First-principles data

compound & space group & case & functional & remark & result \\
\hline
gaseous MnBr(CO)2 & - & name: bromodicarbonylmanganese & binary-encounter-Bethe (BEB) theory on G0W0 levels//ωB97X-D3(BJ) & not checked against measurements & total electron-impact ionization cross section at the peak 14.1 Å²; position of the maximum in the electron ionisation cross-section 82 eV \\
gas-phase dissociation ScCl3(py)⁻ → ScCl3⁻ + pyridine & - & py: pyridine & ωB97M-V//ωB97X-D3(BJ) & not checked against measurements & energy of dissociation at 0 K 1.25 eV \\
AbBcBbA BcCaCcB-stacked bilayer WSi$_{2}$N$_{4}$ with parallel layer orientation & - & at -4% biaxial strain, sites lettered from the bottom, anions in capitals & optB86b-vdW & not checked against measurements & E$_{VBM}$ − E$_{vac}$ (top side) -5.712 eV; CBM vs. vacuum (top surface) -3.195 eV \\
HfO$_{2}$ (hafnium oxide) & Pca2$_{1}$, #29 & C–Si defect pair (C$_{O}$–Si$_{Hf}$), charge -1, spin 1/2, on the O site with 4 Hf at a mean 2.18 Å, about C1 symmetry, nucleus: Si with 3 O at 1.68 to 1.74 Å and 1 C at 1.86 Å, part of the defect, 1.86 Å from the atom with the most spin & r2SCAN on HSE06 geometries & this charge is never the stable one; the electron may be partly the host's own; the isotropic part lacks core polarization & A$_{iso}$(²⁹Si) 42.9 MHz; ²⁹Si anisotropic hyperfine parameter b (with A∥ = a + 2b) -1.14 MHz \\
a-In–Ga–Zn–O with cation ratio In:Ga:Zn = 2:3:1 & - & O atom (neighbours Ga at 1.84 Å (which has 4 O), Ga at 2.05 Å (5 O), Zn at 2.14 Å (5 O), Zn at 2.34 Å (4 O)), defect-free, quenched sample 3, 1 eV broadening, energy scale calibrated to ZnO's measured peak & r2SCAN with a full core hole & such values missed their lab check; a learned potential made the glass & O K-edge absorption threshold (taken at a cross-section of 0.25 Mb) 532.15 eV; center of gravity of the O K-edge absorption from 528 to 548 eV 538.36 eV; O K-edge NEXAFS peak position (1st of 3) 534.5 eV; photon energy of O K-edge absorption peak 2 of 3 539.4 eV; E$_{peak}$ (O K-edge absorption, peak 3 of 3) 541.3 eV \\
Mg diffusion along the Σ11 (113)[1-10] symmetric tilt grain boundary in fcc Rh & - & - & r²SCAN & this method missed its lab check & diffusion activation energy along [1$\bar{1}$0], including any defect formation 2.42 eV; diffusion activation energy along [33$\bar{2}$], including any defect formation 3.24 eV; minimum activation energy over directions, referenced to bulk diffusion -1.18 eV; minimum Q$_{gb}$ plus segregation energy, relative to lattice diffusion -1.38 eV \\
3.12 cat.% La + 3.12 cat.% Sc co-doped tetragonal ZrO$_{2}$ (P42/nmc) with compensating O vacancies on 1.56% of O sites & - & stress-free, one quasi-random Zr30LaScO63 cell & GGA-PBEsol & the same calculation in r2SCAN+rVV10 missed its lab check & energy referenced to the polar Pca21 structure 4.8 meV per formula unit \\
B1 magnesium oxide & - & N–vacancy defect pair (N$_{O}$–V$_{Mg}$), charge +1, spin 1, about Cs symmetry, nucleus: Mg with 5 O at 1.94 to 2.16 Å and 1 N at 2.17 Å, 2.17 Å from the atom with the most spin & HSE & - & ²⁵Mg NQCC 3.66 MHz; η 0.03; N↑ − N↓ in the atom's Voronoi cell 0.025 electrons; site-projected net spin of s character (PAW sphere) -0.001 electrons; p-projected spin magnetization within the atom's PAW sphere 0.002 electrons; N$_{d}$↑ − N$_{d}$↓ in the atom's PAW sphere 0.004 electrons \\
w-aluminum nitride & - & Ge–Li defect pair (Ge$_{Al}$–Li$_{Al}$), charge -1, atom: N with 1 Ge at 1.82 Å, 2 Al at 1.85 Å and 1 Li at 2.06 Å, 1.8 Å from the defect & PBEsol ΔSCF on r2SCAN geometries & such values missed their lab check & N 1s core-electron binding energy shift (ΔCEBE) relative to the pristine lattice -0.66 eV \\
CuAl$_{2}$ (copper dialuminide) & I4/mcm, #140 & random distribution of interstitial fluorine, 11.9 per 100 lattice sites, atoms at rest, averaged over directions & r2SCAN + Kubo-Greenwood on PBEsol geometries & not checked against measurements; a cell changed shape, which a film might not allow & residual electrical resistivity 41.7 μΩ·cm; concentration-normalised residual resistivity of the defects 3.5 μΩ cm per % of sites \\
cubic boron arsenide & F$\bar{4}$3m, #216 & vacancy–H defect pair (V$_{B}$–H$_{i}$), charge 0, C3v symmetry & PBEsol at r2SCAN's lattice & - & H–As bond length at the defect (64-site supercell, single k-point) 1.540 angstrom \\
amorphous In-Ga-Zn oxide (In:Ga:Zn = 4:1:1) & - & In atom (bonded to 6 O at 2.08 to 2.39 Å), defect-free, quenched sample 5 & r2SCAN with semicore states & such values missed their lab check, which had only other elements; a learned potential made the glass & ¹¹⁵In quadrupolar coupling constant C_Q 206 MHz \\
reaction NiCp(NO)(g) + 2 SiH3N(CH3)2(g) → NiSi2(s) + CpH(g) + 2 CH3NCH2(g) + H2(g) + NH3(g) + H2O(g) & - & - & CCSD(T) with measured sublimation enthalpies and rev-vdW-DF2's formation energy of the solid & - & Δ$_{r}$H(298 K) -2.01 eV \\
ZnO(0001) (wurtzite, hydroxylated, 5.6 bridging OH/nm²) & - & surface Zn atom (bonded to 4 O; 1.3 Å below the adsorbate-free surface's top heavy atom; one of 2 alike) beside the adsorbed product of the step O-ZnMe* + H2O → O-Zn(OH)* + CH4 (earlier: ZnMe2 binds at O-H and loses Me as CH4), coverage 0.92 per nm² & PBEsol ΔSCF on r2SCAN+rVV10 geometries & its lab check passed, but had no case like this; the slab has an unscreened polarization field; the slab's own field lowers the top's lines by roughly 0.2 eV against the substrate's; the product may have lower forms & ΔBE(Zn 2p3/2) vs. the substrate peak 0.27 eV \\
C interstitial near the SiO$_{2}$/4H-SiC(11$\bar{2}$0) interface & - & 0.7 Å into the amorphous SiO2 from interface 2, bonded to 1 C + 1 O at charge +2, bonded to 1 C + 1 O + 1 Si at charge -2 & TASK & one site in one model; the same calculation in HSE06 missed its lab check & position of the +2/0 charge transition level relative to the valence-band maximum of 4H-SiC 0.73 eV \\
interstitial O near the interface of HfO2/SiO2 on Si(001) (model 2) & - & 3.2 Å into the amorphous HfO2 from interface 3, the second interface of SiO2 with HfO2, bonded to 1 Hf + 1 Si at charge -2 & HISS & one site in one model; shallow levels aren't counted; includes a wider rearrangement of the stack; the defect moves or rebonds away from this site & stable charge state throughout the Si band gap -2 e \\
gaseous nPrCOOH & - & name: butyric acid & binary-encounter-Bethe (BEB) theory on G0W0 levels//ωB97X-D3(BJ) & not checked against measurements & electron collisional ionisation rate coefficient in a Maxwellian plasma with kT_e = 2 eV 1.5e-16 m³/s; electron collisional ionisation rate coefficient in a Maxwellian plasma with kT_e = 3 eV 1.6e-15 m³/s; electron collisional ionisation rate coefficient in a Maxwellian plasma with kT_e = 5 eV 1.3e-14 m³/s; electron collisional ionisation rate coefficient in a Maxwellian plasma with kT_e = 10 eV 8.1e-14 m³/s \\
adsorbed rhenium cluster of 4 atoms on single-layer MoS$_{2}$ & - & lowest heaped or upright form & r2SCAN+rVV10 & - & min. d(Re–Re), intracluster 2.36 angstrom; shortest bond length to surface S 2.22 angstrom; net Bader charge of the cluster 1.53 e; total Hirshfeld spin moment of the cluster 0.0 μ_B; binding energy of the cluster to the surface, relative to the free cluster in the same frozen geometry (positive if bound) 7.71 eV \\
bixbyite yttrium oxide & - & Hf at the Y position (Hf$_{Y}$), charge -1, on the Y site with 6 O at 2.25 to 2.33 Å & r²SCAN & - & O Bader charge (one atom, 5.4 Å from the defect center) -1.47 e \\
gaseous SbH2(NMe2) & - & name: (dimethylamido)dihydridoantimony & binary-encounter-Bethe (BEB) theory on G0W0 levels//ωB97X-D3(BJ) & not checked against measurements & electron collisional ionisation rate coefficient in a Maxwellian plasma with kT_e = 2 eV 5.8e-16 m³/s; electron collisional ionisation rate coefficient in a Maxwellian plasma with kT_e = 3 eV 4e-15 m³/s; electron collisional ionisation rate coefficient in a Maxwellian plasma with kT_e = 5 eV 2.3e-14 m³/s; electron collisional ionisation rate coefficient in a Maxwellian plasma with kT_e = 10 eV 1.1e-13 m³/s \\
organosilicate glass (SiCOH) with one methyl group to three Si (modelled as Si30C10O55H30) & - & reaction Si-CH3 + CH3OH → Si-OCH3 + CH4 of one molecule with one Si-CH3 bond, at one 1.83 Å bond picked for a low product, with the attacked Si bonded to 3 O and 1 C, and the leaving C to 3 H and 1 Si at angles of 110°, 111° and 112° to the bond & rev-vdW-DF2 on r2SCAN+rVV10 geometries & the same calculation in r2SCAN+rVV10 missed its lab check on reaction energies; the glass is a bond-switching model & reaction energy (relative to the gas-phase molecule and pristine glass, by-product in the gas phase, negative if exothermic) -1.30 eV \\
rhombohedral barium titanate & - & interstitial W atom (W$_{i}$) & DD-RSH-CAM & the guest may have taken a host atom's site; this charge state isn't settled & nearest-neighbour distance d$_{NN}$ of W (neighbour: O), charge +6 1.81 angstrom; nearest-neighbour distance d$_{NN}$ of W (neighbour: O), charge +5 1.82 angstrom; nearest-neighbour distance d$_{NN}$ of W (neighbour: O), charge +3 1.85 angstrom; nearest-neighbour distance d$_{NN}$ of W (neighbour: O), charge +2 1.85 angstrom \\
ZB gallium arsenide & - & Si–vacancy defect pair (Si$_{As}$–V$_{Ga}$), charge -1, spin 1/2, about Cs symmetry, nucleus: As with 3 Ga at 2.42 to 2.46 Å, 3.74 Å from the atom with the most spin, mean of 2 alike & r2SCAN on HSE06 geometries & this charge is never the stable one & ⁷⁵As nuclear quadrupole coupling constant -44.7 MHz; N↑ − N↓ in the atom's Voronoi cell 0.034 electrons \\
α-alumina & - & Mo at the Al position (Mo$_{Al}$), net spin 2 μB at charge -1 and 1 μB at charge -2 & r²SCAN & such barriers missed their lab check, and real ones can be far lower & classical electron capture barrier at charge -1 from the configuration coordinate diagram 0.25 eV \\
H transfer from Mo(acac)2* to the Mo(111) surface to give Mo(CH$_{3}$C(O)CHC(CH$_{2}$)O)(acac)* + H* & - & acac: acetylacetonate & rev-vdW-DF2 & this method puts whole depositions too far uphill & ΔE$_{rxn}$ (species adsorbed separately) -0.32 eV \\
reaction Ta((CH3)3CN)(N(CH3)2)* → Ta(N(CH3)2)* + (CH3)3CN* on Al-terminated Al3Ta(110) precovered with 17.2 Al per nm² & - & 1.4 nm² cell & harmonic transition-state theory on rev-vdW-DF2 & this method missed its lab check on clean surfaces' barriers; the surface itself rearranges; an adsorbed state may be short-lived; the barrier may be too high, as the path starts above the reactants' lowest state; the saddle has no imaginary mode on a rigid slab; a lower path, on which other bonds change too, may exist & log10 of the backward rate constant in site⁻¹ s⁻¹ at 300 °C and unit coverages 2.9 \\
bare low-quartz SiO$_{2}$(0001) closed by Si-O-Si bridges & - & band of the Si-O stretch of O bonded to Hf and Si (mixed with the Hf-O stretch of O bonded to Hf and Si; one mode per cell) at the reacting site after the step Hf(NEtMe)4 → Hf(NEtMe)3* + NEtMe*, 1.4 nm² cell & r2SCAN+rVV10 & not checked against measurements; the product may have lower forms & surface-normal component of the infrared intensity per cell 190 km/mol \\
amorphous InGaZnO4 of low density (5.53 g/cm³) & - & O atom (bonded to 1 In, 1 Ga and 1 Zn; to 2 In, 1 Ga and 1 Zn without the defect; 3.47 Å from the defect) at an O vacancy holding two H (charge 0; as two H on metals; the missing O was bonded to 3 In and 1 Ga; nearest metals Ga at 1.9 Å, In at 2.3 Å, In at 2.4 Å, In at 2.8 Å and Zn at 3.3 Å) & HSE06 on r2SCAN geometries & such values missed their lab check; a learned potential made the glass; includes a lasting rearrangement of the glass & C_Q (e²qQ/h) of ¹⁷O 3.70 MHz \\
β-Si$_{3}$N$_{4}$(0001) (NH$_{2}$: 6.0 nm⁻², NH: 6.0 nm⁻²) & - & band of the Si-C stretch of CH3 bonded to Si (the lower in wavenumber of 2 such; one mode per cell) at the reacting site after the step N-H* + SiMe2(NMe2)2 → N-SiMe(NMe2)2* + CH4, 1.5 nm² cell & GGA-PBEsol & such values missed their lab check in r2SCAN+rVV10; the product may have lower forms & harmonic normal-mode frequency 700 cm⁻¹ \\
a-In-Zn-O (cation ratio In:Zn = 1:2) & - & Zn atom (bonded to 4 O; 2.97 Å from the defect) at interstitial H (charge -1; as H on metal; nearest metals Zn at 1.8 Å, In at 2.0 Å, Zn at 2.8 Å, Zn at 3.0 Å and In at 3.0 Å) & r²SCAN & not checked against measurements; a learned potential made the glass; usually not the lowest form at this charge; without the cell's charged background, about 0.2 eV higher per unit of positive charge; with the core hole its sign may differ & ΔE$_{B}$(Zn 1s, initial state) with respect to the pristine-film Zn average 0.34 eV; Zn 1s binding energy shift in the initial-state approximation, relative to the same atom without the defect -0.09 eV \\
polar orthorhombic HfO$_{2}$ (space group Pca2_1) with 12.5% of the cations replaced by Sc and 6.25% by W & - & stress-free, one quasi-random Hf26Sc4W2O64 cell & r2SCAN+rVV10 & - & average Bader charge per Sc atom 2.13 e; average Bader charge per Hf atom 2.73 e; average Bader charge per W atom 3.13 e; average Bader charge per O atom -1.34 e \\
amorphous In-Zn oxide (In:Zn = 1:3) & - & H atom (neighbours Zn at 1.63 Å (which has 3 O), Zn at 1.66 Å (3 O); nearest O at 2.32 and 2.59 Å) at an O vacancy with one H 3.4 Å away (charge -1; as H on metal; the missing O was bonded to 4 Zn; the metals nearest to the vacant site are In at 1.8 Å, Zn at 1.9 Å, Zn at 1.9 Å, Zn at 2.7 Å and Zn at 3.1 Å) & LAK on r2SCAN geometries & such values missed their lab check, which had only other elements; a learned potential made the glass; it may ionize in a larger cell; metals trap two of the electrons, and in HSE06 such forms are almost never as stable as charge +1 & nuclear quadrupole coupling constant C_Q of ²H 0.075 MHz; quadrupole asymmetry parameter η 0.44 \\